LiFePO4 (Pnma)
functional: a search for hops corrected in HSE06 (with a learned potential, which alone relaxed some or all structures)
migration barrier for Li by vacancies along the easiest path, by HSE06: 0.32 eV

olivine LiFeAsO4 (Pnma), ion: Li, by: vacancy, directions: 1
functional: a search for hops corrected in HSE06 (with a learned potential, which alone relaxed some or all structures)
migration barrier for Li by vacancies along the easiest path, by HSE06: 0.17 eV

Li₂FeO₂ (No. 12), ion: Li, by: vacancy, directions: 1
functional: HSE06 (on a learned potential's structures, which DFT didn't relax again where its forces were small, with any size correction from that potential's own relaxations, and in HSE06's lattice)
migration barrier for Li by vacancies along the easiest path, by HSE06: 0.27 eV